Simulation summary

gaseous CoCp(NH3) (name: ammine(cyclopentadienyl)cobalt) was studied in ωB97M-V//ωB97X-D3(BJ) (remark: a structure keeps a stray imaginary mode; the ion is at best metastable), where its contribution of cobalt 4s atomic orbitals to the molecular orbital holding the excess electron in the dissociated anion equals 77 %, its excess-electron orbital weight outside the occupied shells of the isolated atoms (dissociated anion) equals 20 % and its root-mean-square (RMS) radius of the attached electron's orbital in the fragmented anion equals 2.3 angstrom.